Simulation summary

rVV10 gives the (10-11) surface of UHg2 in P6/mmm (9.8 Å thick) a DOS near EF (about ±0.2 eV) of 1.819 states/eV per atom, a spin polarization near EF of 43.98 % and a maximum local spin moment of 1.590 μB.
mBEEF gives lanthanum at the barium position (La(Ba)) (site 1 of 2) in 6H-BaRuO3 in P6_3/mmc (1/6 substitution) a DOS near EF (about ±0.4 eV) of 0.611 states/eV per atom.
r²SCAN predicts that LuNbSi in P4/nmm has a cell parameter a of 3.961 angstrom, a lattice parameter c of 7.532 angstrom, a calculated density of 8.318 g cm⁻³, an average nearest-neighbor distance of 2.791 angstrom and a mean interatomic distance between lutetium and its 5 nearest neighbouring atoms of 2.923 angstrom.
HSEsol predicts that indium at the niobium position (In(Nb)) in Cs2RbNbOF5 in I4mm (1/4 substitution) (remark: doubtful: a missing or small moment may come from starting with too little spin, or none) has a DOS near EF (about ±0.4 eV) of 0.210 states/eV per atom.
PBEsol predicts that the (010) surface of Ba3WO6 in C2/m (12.1 Å thick) has an E_vac − E_CBM of 2.0 eV.
HSEsol predicts that CdIn2GeN4 in I-42m has a calculated E_gap of 1.3 eV.
PBEsol+DMFT gives TiAl4 in I4/m a max. long-lived d moment (PM state) of 0.237 μB, a largest instantaneous d-shell moment m_inst of 1.679 μB and a quasiparticle mass enhancement of 1.117.
r²SCAN predicts that rubidium at the cesium position (Rb(Cs)) in Cs2CaF4 in I4/mmm (1/10 substitution) has a cell parameter a of 4.482 angstrom, a lattice parameter c of 14.80 angstrom, an average nearest-neighbor distance at the 9-coordinate dopant site of 3.067 angstrom and an atomic volume change ΔΩ/Ω0 of -0.816 %.
BEEF-vdW gives neutral arsenic on the antimony site (As(Sb)) (site 1 of 4) in In5GaAs2Sb4 in Pm (vs. pure elements, 24 atoms/cell) (remark: doubtful: it includes the strain energy of another functional's geometry) a ΔEf of -0.3 eV.
BLYP predicts that barium at the potassium position (Ba(K)) in orthorhombic KNbO3 (1/6 substitution) (remark: doubtful: it includes the strain energy of another functional's geometry) has a substitution energy of -2.0 eV.
r²SCAN gives YScN2 in Pmmm a Debye temperature (elastic) of 730.3 K.
optB88-vdW predicts that Li4Rh2AlGa in P-4m2 (remark: doubtful) has an optical constant k at λ = 589 nm of 3.687 and a real part of the complex refractive index at 193 nm of 1.186.
r²SCAN predicts that Ag3Zn6GaB2O12 in I222 has a mean atomic volume of 11 Å³ per atom.
r²SCAN+rVV10 predicts that the (001) surface of CoNi2Al2 in I4/mmm (21.5 Å thick) has a surface energy σ of 2.8 J/m2.
r²SCAN gives the (001) surface of Pd2AsTe in P2_1/c (8.6 Å thick) an average nearest-neighbor distance of 2.533 angstrom, a film thickness (nucleus to nucleus) of 8.494 angstrom and a shortest nearest-neighbor distance of 2.434 angstrom.
rVV10 gives a 2D sheet of V2Sn3S10 in C2/m (layer count 1) a magnetic moment per atom of 0.1 μB per atom.
SevenNet-0 (machine-learned potential) predicts that CoPd in Pmma has a mean atomic volume of 13 Å³ per atom.
PBEsol gives a neutral In-on-Sc antisite (next to 2 In and 10 Sc) in Sc7In in Fm-3m (32-atom cell, Sc-rich) a ΔEf of 0.2 eV.
r²SCAN+D3(BJ) gives a sheet of TiSn2S2Se4 in C2/m (1 layer) a VBM depth below vacuum of 6.0 eV.
GW (G0W0@r²SCAN) predicts that the (001) surface of SrSeO4 in I41/a (6.1 Å film) has a calculated E_gap of 7.8 eV.
r²SCAN gives the (10-10) surface of HfCrP in P-62m (11.4 Å thick) a magnetic moment per atom of 0.3 μB per atom.
HSE06 predicts that Zr12PdIn3 in P4/mmm has a heat of formation of -0.2 eV atom⁻¹.
PBEsol+SOC predicts that a substitutional calcium atom (Ca(Sn)) in α-Sn (1/32 substitution) (remark: doubtful: it includes the strain energy of another functional's geometry) has a substitution energy of 1.0 eV.
HSE06 predicts that the (10-10) surface of Mg3Rh2NiIn3 in P-62m (13.1 Å thick) has a work function of 4.1 eV.
BEEF-vdW gives fluorine at the boron position (F(B)) in AlB2 in P6/mmm (1/36 substitution) (remark: doubtful: it includes the strain energy of another functional's geometry) a substitution energy of 1.3 eV.
r²SCAN+rVV10 gives the (10-10) surface of RuIr in P-3m1 (7.0 Å thick) a work function of 5.2 eV.
r²SCAN gives the (10-10) surface of FeAl6Si2 in P-62m (5.8 Å thick) a work function of 4.2 eV.
PBEsol gives neutral niobium on the zirconium site (Nb(Zr)) (next to 3 C and 3 N) in Zr4NbCN4 in R-3m (vs. pure elements, 30 atoms/cell) (remark: doubtful: it relaxed to a cell whose proportions differ from the given one's by over 8%) a ΔEf of 1.0 eV.
HSE06 predicts that the (11-20) surface of MgHf2C in R3m (6.5 Å thick) has a work function of 3.2 eV.
HSE06 gives the (101) surface of HfO2 in P4_2/nmc (5.8 Å thick) a surface energy σ of 1.1 J/m2.
HSE06 gives the (11-20) surface of In3GaAsSb3 in R3m (11.2 Å thick) (remark: doubtful: it includes the strain energy of another functional's geometry) a surface energy σ of 0.4 J/m2.
PET-OMAD-S (machine-learned potential) predicts that La3LuTe2SeS in Pm has a bulk modulus B0 of 63 GPa.